{"formula": "chlorinated monoclinic HfO2(-111), with 2.3 terminal Cl and 6.9 bridging Cl per nm²", "case": "recoil ejection of HfCl from the surface, kick along the outward normal to the group HfCl as a whole, which has 5 Hf-O and 1 Hf-Cl bonds to the surface and whose Hf lies 2.30 Å below the highest atom, 1.31 nm² cell at 0 K, one trajectory after a recoil of 22.82 eV, the departing fragment being the kicked atoms with any ligands that hung on them, less any that have broken away", "xc": "r²SCAN molecular dynamics", "Δz(t = 13.02 fs) of the outgoing fragment [angstrom]": 0.58, "Δz(t = 23.43 fs) of the outgoing fragment [angstrom]": 1.03, "Δz(t = 36.77 fs) of the outgoing fragment [angstrom]": 1.56, "Δz(t = 51.66 fs) of the outgoing fragment [angstrom]": 2.08, "Δz(t = 67.17 fs) of the outgoing fragment [angstrom]": 2.56, "Δz(t = 85.72 fs) of the outgoing fragment [angstrom]": 3.03}
{"formula": "bare p(2×2) buckled-dimer (100) surface of germanium modified by adding 18.8 oxygen atoms per square nanometer", "case": "recoil ejection of GeO from the surface, kick along the outward normal to the group GeO as a whole with ligands that it shared with its neighbours, which has 3 Ge-O and 1 O-Ge bonds to the surface and whose Ge lies 1.11 Å below the highest atom, 1.28 nm² cell at 0 K, one trajectory after a recoil of 18.21 eV, the departing fragment being the kicked atoms with any ligands that hung on them, less any that have broken away", "xc": "r²SCAN molecular dynamics", "Δz(t = 100.11 fs) of the outgoing fragment [angstrom]": 3.51, "Δz(t = 134.23 fs) of the outgoing fragment [angstrom]": 4.01, "Δz(t = 181.9 fs) of the outgoing fragment [angstrom]": 4.52}
{"formula": "initially bare α-Al2O3(0001), then modified (O replaced by 2 F: 7.3 per nm²)", "case": "recoil ejection of AlF from the surface, kick along the outward normal to the group AlF as a whole, which has 1 Al-O and 2 Al-F bonds to the surface and whose Al lies 0.88 Å below the highest atom, 1.37 nm² cell at 0 K, one trajectory after a recoil of 8.51 eV, the departing fragment being the kicked atoms with any ligands that hung on them, less any that have broken away", "xc": "r²SCAN molecular dynamics", "Δz(t = 8.84 fs) of the outgoing fragment [angstrom]": 0.51, "Δz(t = 19.64 fs) of the outgoing fragment [angstrom]": 1.03, "Δz(t = 33.35 fs) of the outgoing fragment [angstrom]": 1.53, "Δz(t = 54.24 fs) of the outgoing fragment [angstrom]": 2.02, "Δz(t = 77.17 fs) of the outgoing fragment [angstrom]": 2.51, "Δz(t = 112.55 fs) of the outgoing fragment [angstrom]": 3.02}
{"formula": "Cl-modified Al(111) (7.3 Cl nm⁻² added to the bare surface)", "case": "recoil ejection of AlCl2 from the surface, kick along the outward normal to the group AlCl2 as a whole, which has 2 Al-Cl bonds to the surface and whose Al lies 2.07 Å below the highest atom, 0.83 nm² cell at 0 K, one trajectory after a recoil of 6.847 eV, the departing fragment being the kicked atoms with any ligands that hung on them, less any that have broken away", "xc": "r²SCAN molecular dynamics", "remark": "the fragment may still share charge with the slab where its flight was stopped", "Δz(t = 14.95 fs) of the outgoing fragment [angstrom]": 0.54, "Δz(t = 29.46 fs) of the outgoing fragment [angstrom]": 1.02, "Δz(t = 48.85 fs) of the outgoing fragment [angstrom]": 1.56, "Δz(t = 71.98 fs) of the outgoing fragment [angstrom]": 2.04, "Δz(t = 113.08 fs) of the outgoing fragment [angstrom]": 2.53}
{"formula": "rearranged form of amorphous SiO2 with free OH, then modified (added HF: 5.5 per nm²)", "case": "recoil ejection of H from the surface, kick along the outward normal to the H atom and not to its ligands, which has 1 H-F bond to the surface or its ligands and lies 2.42 Å below the highest atom, 1.45 nm² cell at 0 K, one trajectory after a recoil of 6.378 eV, the departing fragment being the kicked atoms with any ligands that hung on them, less any that have broken away", "xc": "r²SCAN molecular dynamics", "remark": "a learned potential made the glass", "Δz(t = 35.71 fs) of the outgoing fragment [angstrom]": 0.50}
{"formula": "a-InGaZnO4 with OH (reconstructed), OH → Br at 6.9 nm⁻²", "case": "recoil ejection of ZnBr from the surface, kick along the outward normal to the group ZnBr as a whole with ligands that it shared with its neighbours, which has 2 Zn-O, 1 Zn-Br, 1 Br-In and 1 Br-Zn bonds to the surface and whose Zn lies 1.66 Å below the highest atom, 1.16 nm² cell at 0 K, one trajectory after a recoil of 4.775 eV, the departing fragment being the kicked atoms with any ligands that hung on them, less any that have broken away", "xc": "r²SCAN molecular dynamics", "remark": "may be off, as the trajectory didn't conserve energy well; a learned potential made the glass", "Δz(t = 584.03 fs) of the outgoing fragment [angstrom]": 6.51, "Δz(t = 638.02 fs) of the outgoing fragment [angstrom]": 7.01}
{"formula": "initially bare monoclinic ZrO2(-111), then modified (O replaced by 2 Cl: 3.0 per nm²)", "case": "recoil ejection of ZrCl from the surface, kick along the outward normal to the group ZrCl as a whole with ligands that it shared with its neighbours, which has 4 Zr-O, 1 Zr-Cl and 1 Cl-Zr bonds to the surface and whose Zr lies 2.35 Å below the highest atom, 1.33 nm² cell at 0 K, one trajectory after a recoil of 21.91 eV, the departing fragment being the kicked atoms with any ligands that hung on them, less any that have broken away", "xc": "r²SCAN molecular dynamics", "Δz(t = 89.89 fs) of the outgoing fragment [angstrom]": 3.54, "Δz(t = 112.39 fs) of the outgoing fragment [angstrom]": 4.01, "Δz(t = 136.26 fs) of the outgoing fragment [angstrom]": 4.50, "Δz(t = 173.95 fs) of the outgoing fragment [angstrom]": 5.02, "Δz(t = 224.61 fs) of the outgoing fragment [angstrom]": 5.51, "Δz(t = 302.43 fs) of the outgoing fragment [angstrom]": 6.01}
{"formula": "bare p(2×2) buckled-dimer (100) surface of silicon modified by adding 16.9 fluorine atoms per square nanometer", "case": "recoil ejection of F from the surface, kick along the outward normal to the F atom, which has 1 F-Si bond to the surface and is outermost, 1.18 nm² cell at 0 K, one trajectory after a recoil of 4.419 eV, the departing fragment being the kicked atoms with any ligands that hung on them, less any that have broken away", "xc": "r²SCAN molecular dynamics", "remark": "may be off, as the trajectory didn't conserve energy well", "Δz(t = 241.64 fs) of the outgoing fragment [angstrom]": 3.54, "Δz(t = 287.51 fs) of the outgoing fragment [angstrom]": 4.02}
{"formula": "amorphous Si3N4 bearing NH2 and NH, reconstructed and then loaded with 6.9 HF per square nanometre", "case": "recoil ejection of SiF2 from the surface, kick along the outward normal to the group SiF2 as a whole, which has 2 Si-N bonds to the surface and whose Si lies 3.41 Å below the highest atom, 1.16 nm² cell at 0 K, one trajectory after a recoil of 14.59 eV, the departing fragment being the kicked atoms with any ligands that hung on them, less any that have broken away", "xc": "r²SCAN molecular dynamics", "remark": "a learned potential made the glass", "Δz(t = 158.86 fs) of the outgoing fragment [angstrom]": 3.50, "Δz(t = 209.94 fs) of the outgoing fragment [angstrom]": 4.01}
{"formula": "rearranged form of fluorinated β-Ga2O3(010), with terminal F and bridging F", "case": "recoil ejection of GaF from the surface, kick along the outward normal to the group GaF as a whole with ligands that it shared with its neighbours, which has 2 Ga-O, 3 Ga-F and 1 F-Ga bonds to the surface and whose Ga lies 1.57 Å below the highest atom, 1.37 nm² cell at 0 K, one trajectory after a recoil of 14.49 eV, the departing fragment being the kicked atoms with any ligands that hung on them, less any that have broken away", "xc": "r²SCAN molecular dynamics", "Δz(t = 112.87 fs) of the outgoing fragment [angstrom]": 3.52, "Δz(t = 143.93 fs) of the outgoing fragment [angstrom]": 4.04, "Δz(t = 164.51 fs) of the outgoing fragment [angstrom]": 4.54, "Δz(t = 185.03 fs) of the outgoing fragment [angstrom]": 5.03, "Δz(t = 211.72 fs) of the outgoing fragment [angstrom]": 5.52}